{"compound": "RbCl2F", "space_group": "#123", "method": "hybrid DFT (HSE06)", "mean atomic volume [Å³ per atom]": 27.9}